Calculated properties

MgHf (#129) / r²SCAN / formation energy: -0.01 eV/atom
Pb2Bi2Te4S (#164) / HSE06+D3 / formation energy: -0.36 eV/atom
Hf20BC4N15 (#160), spin polarization neglected / r²SCAN / formation energy: -1.71 eV/atom
Co3Sn7 (Im-3m) / r²SCAN / formation energy: 0.13 eV/atom
Cu2HgSiSe3S (#8) / r²SCAN / formation energy: -0.39 eV/atom
InSeS (#14) / rev-vdW-DF2 / formation energy: -0.39 eV/atom
cobalt pyrovanadate (#14) / r2SCAN+U / formation energy: -2.01 eV/atom
Ge3As2Se6 (#166) / r2SCAN+rVV10 / formation energy: -0.13 eV/atom